ωB97M-V//r²SCAN+rVV10 run on α-cristobalite SiO2(101) with 4.9 single silanols per nm², reaction O-CrO2Cl* + H2O → O-CrO2(OH)* + HCl (co-reactant's ligand exchange; following O-H* + CrO2Cl2 → O-CrO2Cl* + HCl; the grafted Cr is bonded to one O of the surface), 1.63 nm² cell (remark: not checked against measurements) finished: adsorption energy before reaction (negative if bound) = -0.61 eV, reaction energy (from the separated reactants to the separated products) = 0.18 eV, reaction energy (from the separated reactants to the separated products, at the best site found) = 0.07 eV, reaction energy (from the separated reactants to the adsorbed products, before desorption) = -0.15 eV, desorption energy of the gaseous product = 0.33 eV